Computed values

According to r²SCAN, the (001) surface of TiV2N (P4/nmm) (ending in TiN over V) has a mean tensile surface stress (τ$_{11}$ + τ$_{22}$)/2 of 5.3 N/m. According to r2SCAN+rVV10, cubic Cd$_{3}$MgTe$_{4}$(100) surface (No. 215) (terminated by half a plane of Cd over 2 Te) has a mean tensile surface stress (τ$_{11}$ + τ$_{22}$)/2 of 0.1 N/m. According to r2SCAN+rVV10 with HSE06 band edges, Ag$_{In}$ in chalcopyrite silver indium diselenide (No. 122) (in the growth that favours it most) (remark: further charges may be stable) has an energy of formation for net charge -1 with the electron chemical potential at the VBM of 1.55 eV and an energy of formation for net charge -2 with the electron chemical potential at the VBM of 2.49 eV. At the HSE06 level, triclinic RaAs$_{2}$F$_{12}$ (No. 1) shows a calculated monolayer band gap of 8.20 eV. According to r²SCAN, CuCdAlS3 (Cm) has a minimum Al–S interatomic distance of 2.22 angstrom, a minimum Cu–S interatomic distance of 2.28 angstrom and a minimum Cd–S interatomic distance of 2.51 angstrom. At the r²SCAN level, C15 Pd$_{2}$Ca(110) surface (No. 227) (terminated by Pd over CaPd and, on the other side, terminated by CaPd over Pd) shows a mean surface energy γ of 1.34 J/m^2 and a mean tensile surface stress τ (in-plane average) of 0.7 N/m. At the r2SCAN with HSE06 band edges level, Ge vacancy in diamond-cubic Ge (Fd-3m) (in the growth that favours it most) (remark: In silicon so small a cell misses the pairing of the vacancy's bonds, so +1 comes out stable, which it isn't, and in r2SCAN the levels were 0.4 eV off) shows a formation energy (E$_{F}$ = E$_{g}$/2) of 2.71 eV. According to r2SCAN+rVV10 with HSE06 band edges, H$_{i}$ in indium(III) antimonide (in the growth that favours it most) has an energy of formation for net charge +1 with the electron chemical potential at the VBM of 1.45 eV, an energy of formation for net charge 0 with the electron chemical potential at the VBM of 1.81 eV and an energy of formation for net charge -1 with the electron chemical potential at the VBM of 2.48 eV. At the r2SCAN+rVV10 level, monoclinic Al$_{2}$Ba$_{2}$S$_{5}$(110) surface (No. 15) (terminated by BaAl over 2 S) shows an outward relaxation of surface Ba atoms relative to the slab center of -0.22 angstrom and an outward relaxation of surface Al atoms relative to the slab center of -0.47 angstrom. At the r²SCAN level, trigonal barium aluminum silicate(10$\bar{1}$0) surface (No. 147) (terminated by half a plane of BaO$_{2}$ over AlSiO, from the bulk band edges) shows an ionisation energy of 8.00 eV. According to r2SCAN with HSE06 band edges, Dy$_{Sc}$ in Sc$_{2}$ZnO$_{4}$ spinel has a no-phonon line energy for electron trapping by the defect in charge state +1 of 4.64 eV, a d$_{FC}$ (electron capture, initial charge state +1) of 0.79 eV, an average phonon energy for electron capture in charge state +1 of 56 meV, a S (Huang–Rhys, lower bound) for e⁻ capture at q = +1 of 14.2, a classical ΔE$_{b}$ for nonradiative electron capture at charge +1 of 4.69 eV and a photoluminescence peak energy for radiative recombination of a conduction-band electron with the defect in charge state +1 of 3.85 eV. According to HSE06, V$_{O}$ in cubic YLa$_{3}$O$_{6}$ (No. 206) (remark: further charges may be stable) has a FWHM at room temperature of the luminescence from hole capture by a centre of charge +1 of 0.53 eV. At the r²SCAN level, the (Ta$_{Hf}$ + V$_{Hf}$) complex in monoclinic hafnium zirconate (No. 7) (an ordered alloy) (remark: Ta_Hf–v_Hf(-4) may not be converged; Ta_Hf–v_Hf(-5) may not be converged) shows a (4-/5-) CTL above the VBM of 4.61 eV. At the r2SCAN+rVV10 level, vacancy-ordered double perovskite cesium hexachlorotellurate(110) surface (terminated by half a plane of Cl over Cs$_{2}$TeCl$_{2}$) shows a γ$_{surf}$ of 0.20 J/m^2. According to r²SCAN, orthorhombic GaTi$_{3}$C(010) surface (No. 63) (terminated by half a plane of Ga over 2 Ti) has a mean tensile surface stress (τ$_{11}$ + τ$_{22}$)/2 of 2.3 N/m. According to r²SCAN, hexagonal Cu$_{9}$Mn$_{3}$La$_{2}$P$_{7}$(10$\bar{1}$0) surface (No. 174) (terminated by CuP over Cu and La and, on the other side, terminated by Cu over P) has a mean surface energy γ of 1.13 J/m^2 and a mean tensile surface stress τ (in-plane average) of 1.5 N/m.